Within DFT-r2SCAN, Fr3CsBr4Cl4 (space group Amm2, #38) (remark: doubtful) is found to have a direction-averaged hole mass mh (harmonic mean) of 1.435 mₑ.

Within r2SCAN+rVV10, Ca2ZnO3 (calcium zinc oxide) (space group Immm, #71) is found to have a direction-averaged hole mass mh (harmonic mean) of 1.870 mₑ.

Within r2SCAN+D3(BJ), Li2ZnBr2Cl2 (space group Cmm2, #35) is found to have a direction-averaged hole mass mh (harmonic mean) of 1.100 mₑ, an ω_max(Γ) of the simulation cell of 385.0 cm-1 and a formation energy referenced to the P-42m phases of Li2ZnBr4 and Li2ZnCl4 of 0.582 meV per atom.

Ca2SiTe4 (space group I-42m, #121) was studied in DFT-PBEsol, where its direction-averaged hole mass mh (harmonic mean) equals 1.038 mₑ.

Within DFT-r2SCAN, Cu2In2STe3 (space group C2, #5) is found to have a direction-averaged hole mass mh (harmonic mean) of 0.411 mₑ and an ω_max(Γ) of the simulation cell of 275.7 cm-1.

Within DFT-HSE06, NaYOsH6 (sodium yttrium osmium hydride) (space group F-43m, #216) (remark: doubtful) is found to have a direction-averaged hole mass mh (harmonic mean) of 7.580 mₑ.

Within DFT-r2SCAN, Cd2Hg3Zn3S8 (cadmium mercury zinc sulfide) (space group P3m1, #156) is found to have a direction-averaged hole mass mh (harmonic mean) of 0.357 mₑ.

K2LiIrCl6 (potassium lithium iridium chloride) (space group I4/m, #87) was studied in DFT-PBEsol (remark: doubtful), where its direction-averaged hole mass mh (harmonic mean) equals 3.369 mₑ.

Within AK13, Sr2Mg3AsP7 (space group Cm, #8) is found to have a direction-averaged hole mass mh (harmonic mean) of 0.861 mₑ.

Within DFT-r2SCAN, SrCaBiBr (strontium calcium bismuth bromide) (space group R3m, #160) is found to have a direction-averaged hole mass mh (harmonic mean) of 0.410 mₑ.

CsYTe2 (cesium yttrium telluride) (space group R3m, #160) was studied in TASK, where its direction-averaged hole mass mh (harmonic mean) equals 0.509 mₑ.

Within v2-sregTM, LiZn2GaO4 (lithium zinc gallium oxide) (space group I-42m, #121) is found to have a direction-averaged hole mass mh (harmonic mean) of 0.799 mₑ.

Within r2SCAN+D4, Ga3AlPSb3 (space group Cm, #8) is found to have a direction-averaged hole mass mh (harmonic mean) of 0.127 mₑ.

Within DFT-r2SCAN, Sc2CS (space group R3m, #160) (remark: doubtful) is found to have a direction-averaged hole mass mh (harmonic mean) of 0.583 mₑ.

Within DFT-r2SCAN, BiInSe3 (space group P21/m) is found to have a direction-averaged hole mass mh (harmonic mean) of 0.542 mₑ and an ω_max(Γ) of the simulation cell of 198.6 cm-1.

PtSnSeS2 (space group C2/m) was studied in DFT (LDA), where its direction-averaged hole mass mh (harmonic mean) equals 0.902 mₑ.